Calculations on Mg-Nb co-doped m-ZrO$_2$ (P21/c), 6.25 cat% Mg and 12.5 cat% Nb (zero pressure, one Zr$_{26}$Nb$_4$Mg$_2$O$_{64}$ SQS) with r2SCAN+rVV10 (remark: not checked against measurements) yield a shortest edge of the pseudocubic cell of 5.094 Å, a middle edge of the pseudocubic cell of 5.202 Å and a longest edge of the pseudocubic cell of 5.265 Å.